r2SCAN predicts that SrMg₄Ge₂ (P4₂/mnm) has a 11 component of the elastic stiffness tensor in Voigt notation of 91.8 GPa, a 12 component of the elastic stiffness tensor in Voigt notation of 26.6 GPa, a 13 component of the elastic stiffness tensor in Voigt notation of 22.9 GPa, a 33 component of the elastic stiffness tensor in Voigt notation of 111 GPa, a 44 component of the elastic stiffness tensor in Voigt notation of 35.1 GPa and a 66 component of the elastic stiffness tensor in Voigt notation of 26.6 GPa.

r²SCAN+rVV10 predicts that Rb2SeBr4Cl2 (I4/mmm) has a volume per atom of 30.4 Å3/atom.